DFT results

Compound  Case  Theory  Remark  IR band intensity per simulation cell (sum over both field directions parallel to the surface) [km/mol]
hydroxylated α-cristobalite SiO2(101) (single silanols, 4.9 OH/nm²)  band of the Si-O stretch of OH bonded to Si (mixed with the bend of OH bonded to Si; motion of the slab's own bonds; 9 modes per cell) at the reacting site before the step O-H* + Si(nPr)(OMe)3 → O-Si(nPr)(OMe)2* + MeOH, 1.6 nm² surface cell  PBEsol  not checked against measurements; rough, from few k-points  1100